Simulation summary

When ZrO2:Si (12.5 cat%) in the monoclinic P21/c phase (zero stress, one Zr28Si4O64 special quasirandom structure (SQS)) is calculated with DFT-LDA (remark: a more distorted form of the stress-free monoclinic phase is lower), the ⟨ε^S⟩, static relative permittivity is 19.7, the smallest principal component of the clamped static dielectric tensor is 16.3, the intermediate principal low-frequency dielectric constant at constant strain, ionic plus electronic is 19.9 and the largest eigenvalue of the static dielectric tensor at fixed strain is 22.9.
We ran DFT-LDA on (In, Nb) co-doped monoclinic HfO2 (P21/c) with 3.12% In and 3.12% Nb on the cation sites (zero stress, one Hf30InNbO64 special quasirandom structure (SQS)) and found that its ⟨ε^S⟩, static relative permittivity is 17.9, its smallest principal component of the clamped static dielectric tensor is 14.5, its intermediate principal low-frequency dielectric constant at constant strain, ionic plus electronic is 18.6 and its largest eigenvalue of the static dielectric tensor at fixed strain is 20.5.
We ran r2SCAN meta-GGA on O-deficient, Al-doped monoclinic ZrO2 (P21/c), 6.25% of cation sites holding Al and 1.56% of O sites empty for charge neutrality (film constrained in plane to the (111) net of the polar phase, biaxially strained by +2%, own lowest-energy orientation, alloy modeled by one Zr30Al2O63 SQS) (remark: not checked against measurements) and found that its ⟨ε^S⟩, static relative permittivity is 22.4, its out-of-plane static permittivity at fixed strain, long axis about 55° and twofold axis about 55° from the film normal, with the normal inside the obtuse monoclinic angle is 20.9, its ε∞ (mean) is 4.88, its smallest principal component of the clamped static dielectric tensor is 18.4, its intermediate principal low-frequency dielectric constant at constant strain, ionic plus electronic is 22.1 and its largest eigenvalue of the static dielectric tensor at fixed strain is 26.8.
We ran DFT-LDA on polar orthorhombic Hf0.5Zr0.5O2 (space group 29) with cation-site Sr at 3.12% and compensating O vacancies on 1.56% of the O sublattice ((001) film, 0% epitaxial strain, one Zr16Hf15SrO63 SQS supercell) (remark: not checked against measurements) and found that its ⟨ε^S⟩, static relative permittivity is 23.0, its clamped out-of-plane dielectric constant of the film (static) is 24.2, its ε∞ (mean) is 5.27, its clamped static relative permittivity along a (long axis) is 20.3, its clamped static relative permittivity along b is 24.5 and its clamped static relative permittivity along the polar axis c is 24.2.
We ran DFT-LDA on polar orthorhombic (Pca21) Hf0.5Zr0.5O2 with S on 6.25% of the anion sites (stress-free, one quasi-random Hf16Zr16O60S4 cell) and found that its ⟨ε^S⟩, static relative permittivity is 25.2, its clamped static relative permittivity along a (long axis) is 21.7, its clamped static relative permittivity along b is 25.3 and its clamped static relative permittivity along the polar axis c is 28.5.
We ran r2SCAN meta-GGA on HfO2:Ti (37.5 cat%) in the monoclinic P21/c phase (zero stress, one Hf20Ti12O64 special quasirandom structure (SQS)) and found that its ⟨ε^S⟩, static relative permittivity is 24.2, its smallest principal component of the clamped static dielectric tensor is 17.4, its intermediate principal low-frequency dielectric constant at constant strain, ionic plus electronic is 24.1 and its largest eigenvalue of the static dielectric tensor at fixed strain is 31.2.
When perovskite SrTiO3 with 1 Al for Ti and 1 Nb for Ti in 4 formula units (lowest arrangement found, stress-free, space group P4/m, pseudocubic axes a ≤ b ≤ c, single domain at 0 K and fixed strain) is calculated with r2SCAN+rVV10 with PBEsol's Born charges and ε∞ (remark: this method missed its lab check; functionals disagree over twofold along one direction; omits the quantum motion that keeps real SrTiO3 non-polar), the directionally averaged static relative permittivity εr is 134, the static κ along the a axis is 119, the εb(0) is 119 and the c-axis static dielectric constant is 164.
We ran r2SCAN meta-GGA on polar orthorhombic (Pca2_1) Hf0.5Zr0.5O2, La on 12.5% of cation sites, Ge on 6.25% of cation sites, compensating O vacancies on 3.12% of O sites (zero stress, one Hf13Zr13La4Ge2O62 special quasirandom structure (SQS)) and found that its ⟨ε^S⟩, static relative permittivity is 25.5, its clamped static relative permittivity along a (long axis) is 23.1, its clamped static relative permittivity along b is 26.8 and its clamped static relative permittivity along the polar axis c is 26.6.
We ran r2SCAN+rVV10 with PBEsol's Born charges and ε∞ on (Y, Al) co-substituted perovskite CaTiO3 (6 Y on Ca sites and 6 Al on Ti sites per 8 formula units) (one quasi-random cell, stress-free, space group Pm, pseudocubic axes a ≤ b ≤ c, single domain at 0 K and fixed strain) (remark: this method missed its lab check; the perovskite cell's tilts and polarity may come from its cation order; r2SCAN+rVV10 overestimates undoped CaTiO3's permittivity) and found that its directionally averaged static relative permittivity εr is 21.6, its static κ along the a axis is 24.2, its εb(0) is 20.7 and its c-axis static dielectric constant is 20.1.
When P42/nmc tetragonal ZrO2:(Sc,F), Sc on 12.5% of cation sites, F on 6.25% of anion sites (zero stress, one Zr28Sc4O60F4 special quasirandom structure (SQS)) is calculated with GGA-PBEsol (remark: the same calculation in r2SCAN+rVV10 missed its lab check; the tetragonal cell is distorted, and is tetragonal only on average), the ⟨ε^S⟩, static relative permittivity is 37.5, the smallest principal component of the clamped static dielectric tensor is 20.7, the intermediate principal low-frequency dielectric constant at constant strain, ionic plus electronic is 38.7 and the largest eigenvalue of the static dielectric tensor at fixed strain is 52.9.
We ran r2SCAN+rVV10 with PBEsol's Born charges and ε∞ on perovskite-structured SrTiO3 ((001) film at 0% biaxial strain, space group Cc, pseudocubic axes a ≤ b, single domain at 0 K and fixed strain) (remark: this method missed its lab check; a very soft mode makes the permittivity uncertain normal to the film; functionals disagree on how polar it is; the cell is polar, so this may be a frozen ferroelectric's response; its symmetry isn't settled; omits the quantum motion that keeps real SrTiO3 non-polar) and found that its directionally averaged static relative permittivity εr is 487, its static dielectric constant εs normal to the film plane is 620, its static κ along the a axis is 416, its εb(0) is 425 and its c-axis static dielectric constant is 620.
We ran GGA-PBEsol on rutile TiO2 with 2 Ga for Ti and 1 O vacancy in 8 formula units (lowest arrangement found, (101) film clamped to the lattice of IrO2, space group P1, the ideal rutile cell's axes, single domain at 0 K and fixed strain) (remark: the same calculation in r2SCAN+rVV10 missed its lab check; for one orientation of the dopants; undoped rutile TiO2 comes out much too soft) and found that its directionally averaged static relative permittivity εr is 83.2, its static dielectric constant εs normal to the film plane is 84.7, its static κ along the a axis is 114, its εb(0) is 78.5 and its c-axis static dielectric constant is 57.5.